Calculated properties

rhombohedral LaAlO3 (R-3c), Co on Al's site by HSE06 (remark: this method missed its lab check on levels) => zero-phonon line energy E_ZPL for capture of an electron by the defect with charge +1 4.51 eV, Franck–Condon relaxation energy on electron trapping by the +1 charge state 0.82 eV, mean phonon energy Eph for capture of an electron by the +1 charge state 78 meV, Huang–Rhys factor (lower bound) for electron capture in the +1 charge state 10.6, classical electron capture barrier ΔEb (initial charge +1) 4.14 eV, Eem (radiative e⁻ capture, initial charge +1) 3.69 eV
gas-phase dissociation Ti(OMe)4(NHMe2)⁺ (in loosely held pieces) → Ti(OMe)3(NHMe2)⁺ + OCH3 by ωB97M-V//ωB97X-D3(BJ) (remark: not checked against measurements; DFT may falsely share the charge between the ion's pieces) => reaction energy for dissociation at 0 K 1.10 eV
cluster of 5 Fe atoms on the clean W termination of WC(0001), adsorption only, no surface reaction by r²SCAN+rVV10 (remark: this method missed its lab check) => energy of the heaped or upright form relative to the flat-lying form 1.47 eV
SiC (P63mc), recoiling Si atom, 4H polytype, on one of the polytype's inequivalent sites, bonded to 4 C, 192-atom cell at 0 K, kicked about 3° off [11-20], 37° from pointing at a bonded neighbour, on a line that passes 0.2 Å from the Si atom 3.1 Å ahead, one trajectory after a recoil of 56.3 eV by r²SCAN molecular dynamics => E_kin of the PKA at 36.87 fs 1.90 eV, E_kin of the PKA at 55.42 fs 0.70 eV, E_kin of the PKA at 83.25 fs 0.09 eV, E_kin of the PKA at 124.05 fs 0.99 eV, E_kin of the PKA at 184.47 fs 0.53 eV, E_kin of the PKA at 277.3 fs 0.19 eV
amorphous InGaZnO_x (In/Ga/Zn molar ratio 5/1/6), In atom (bonded to 5 O at 2.08 to 2.19 Å) (the higher in coupling of 2 such), defect-free, melt-quenched sample 6 by r²SCAN with semicore states (remark: such values missed their lab check, which had only other elements; a learned potential made the glass) => C_Q (e²qQ/h) of ¹¹⁵In 191 MHz
β-Ga2O3 (C2/m), Mg on Ga's site next to a vacancy of Ga, on the Ga site with 4 O neighbours at a mean 1.84 Å and the Ga site with 6 O neighbours at a mean 2.00 Å, net spin 2 μB at charge -2 and 1 μB at charge -3, in a metastable form at charge -3 by r2SCAN (remark: the pair isn't bound at some charges; its two charges lie on unlike sites; this method missed its lab check) => (2-/3-) charge transition level above the VBM 1.75 eV, (2-/3-) charge transition level below the CBM 1.27 eV
gas-phase reaction CH3CH2NCH2 → C2H4 + CH2NH by ωB97M(2)//PBE0-D3(BJ) (remark: not checked against measurements) => reaction enthalpy at 298 K 94.0 kJ mol⁻¹
6-layer WSe2 film with stacking AbA BcB AbA CaC AbA BcB, lettered from the bottom, stacking listed bottom to top, anions in uppercase by HSE06-D3(BJ) on r²SCAN+rVV10 geometries (remark: not checked against measurements) => electrostatic potential difference (vacuum above minus vacuum below) -44.6 mV, out-of-plane 2D polarization (positive upward) -0.395 pC/m
AlN in the wurtzite structure with 25% Mg and 25% Hf cation substitution and sequential dopant filling of adjacent basal planes, variable-cell relaxation to zero stress, Al24Mg12Hf12N48 supercell by r²SCAN+rVV10 (remark: this method missed its lab check) => ε∞ (E ⊥ c) 5.08, electronic contribution-only relative permittivity ε∞,33, 3 ∥ c 5.12
O interstitial near the amorphous HfO2/amorphous In2O3 interface, site 2.4 Å deep on the a-HfO2 side of interface 1, coordination 1 Hf + 2 O for q = +2, 2 Hf + 2 In for q = -2 by HISS (remark: one site in one model; the defect moves or rebonds away from this site; its depth differs with its charge; the same calculation in HSE06 missed its lab check) => (+2/+1) charge transition level above the a-In2O3 VBM 0.89 eV
gas-phase dissociation Hf(NMe2)3(NSi2H6) → Hf(NMe2)2(NSi2H6) + NMe2 by B2GP-PLYP-D3(BJ)//ωB97X-D3(BJ) (remark: not checked against measurements) => BDE(0 K) 4.24 eV
aqueous oxidation of the Si-Si bond of SiF3-SiH2PH2 (a cluster model of phosphorus-doped silicon) by H2O2, stepwise oxidative pathway, 1 M etchant, 3 added explicit waters by r²SCAN-D4/SMD//B3LYP-D4 (remark: this method missed its lab check) => Gibbs free energy of the reactant complex relative to the separated reactants at 25 °C 21.1 kJ mol⁻¹, free energy of the Si–O bond-forming transition state TS1 relative to the isolated reactants at 25 °C 31.6 kJ mol⁻¹, G_rel of the 1st intermediate (adduct, T = 25 °C, referenced to separated reactants) 25.2 kJ mol⁻¹, relative Gibbs energy of the adduct INT2 (25 °C, separated reactants as zero) 19.5 kJ mol⁻¹, ΔG of TS3 relative to separated reactants (Si–O formation, Si–Si and O–O scission, H transfer, 25 °C) 8.9 kJ mol⁻¹, Gibbs free energy change from the separated reactants to the product complex at 25 °C -524.0 kJ mol⁻¹